Cl on O's site in amorphous InGaZnO4 of low density (4.75 g/cm³), charge -1, as a chloride ion, with two electrons trapped near it, with Cl bonded to In at 2.46 Å by r2SCAN (remark: a learned potential made the glass; the ion has left its site, so it's more like an interstitial near a neutral vacancy) -> highest harmonic wavenumber of the defect's atoms, with the host held 248 cm-1, Bader charge of that Cl -0.68 e
Cl_i in a-In-Ga-Zn-O (In:Ga:Zn = 1:2:1), charge -1, as a chloride ion, with Cl bonded to Ga at 2.32 Å, Zn at 2.70 Å, Zn at 2.79 Å by r2SCAN (remark: a learned potential made the glass) -> highest harmonic wavenumber of the defect's atoms, with the host held 296 cm-1, Bader charge of that Cl -0.68 e